DFT results

Task: estimate the r²SCAN result for PtNiLa₃ [P2₁/m, monoclinic].
Answer: electric field gradient V_zz at Ni 5.72 ×10²¹ V/m², Ni quadrupolar asymmetry parameter η_Q 0.25, modulus of the nickel nuclear quadrupole coupling e²Qq/h 22.4 MHz and frequency of the uppermost Ni NQR line 11.3 MHz

Task: estimate the r²SCAN+rVV10 result for BiSc4Te3 [I4/mmm].
Answer: Te 5s PDOS per atom integrated over occupied states 1.7, centre of gravity of the occupied Te 5s states with respect to the Fermi energy -12.92 eV, Te 5p PDOS per atom integrated over occupied states 4.7 and centre of gravity of the occupied Te 5p states with respect to the Fermi energy -4.63 eV